Compound, System, Functional, Remark, "net Bader charge of the core-ionized carbon atom, core-hole charge included [e]", Increase in the adsorbate's Bader electron population with the core hole (an overestimate of the charge transfer)
"amorphous SiO2 after drying, with 1.4 free OH/nm² and exposed, strained Si centers", "C atom (bonded to 2 O and C) of intact adsorbed tBuCOOH, surface coverage 0.69 nm⁻²", r²SCAN on r²SCAN+rVV10 geometries, "one small patch, and a learned potential made the glass; the surface is metastable, as it has a lower form; at best metastable, as a reacted form is lower; less sure, as electrons probably drifted into a level that the hole pulls down", 0.48, 0.24